Sn₂ScGe (Cmcm) / PBEsol (remark: doubtful: the cell and its end members may not have kept one structure) / ΔH_mix relative to ScGe₃ (P63/mmc) and ScSn₃ (P63/mmc) 4.102 meV per atom
ordered ScSn₂.₅Ge₀.₅ (Amm2) / PBEsol (remark: doubtful: the cell and its end members may not have kept one structure) / ΔH_mix relative to ScGe₃ (P63/mmc) and ScSn₃ (P63/mmc) 14.62 meV per atom